First-principles data

LaYCF [R3m], m/n superlattice, m = 1, n = 1
functional: LDA
DOS within ~0.4 eV of E_F: 0.336 states/eV per atom

HfWN2 [P-6m2]
functional: revPBE
DOS within ~0.4 eV of E_F: 0.190 states/eV per atom

NbMoS4 [P-6m2]
functional: GFN1-xTB (tight binding)
DOS within ~0.4 eV of E_F: 0.468 states/eV per atom

MoGeSi [Cmmm]
functional: GGA-PBEsol
DOS within ~0.4 eV of E_F: 0.191 states/eV per atom

AlGaNAs [P3m1]
functional: r²SCAN
DOS within ~0.4 eV of E_F: 0.086 states/eV per atom

Ti2NbVCr2N6 [P3m1], m/n superlattice, m = 1, n = 1
functional: LDA
DOS within ~0.4 eV of E_F: 0.644 states/eV per atom
spin polarisation of the electronic states near the Fermi level: 17.33 %
maximum local spin moment: 1.918 Bohr magnetons

Ta2NbCN2 [Amm2]
functional: rSCAN
DOS within ~0.4 eV of E_F: 0.233 states/eV per atom

ordered Mo0.5W0.5GeSi [P4mm], m/n superlattice, m = 2, n = 2
functional: r2SCAN+rVV10
DOS within ~0.4 eV of E_F: 0.127 states/eV per atom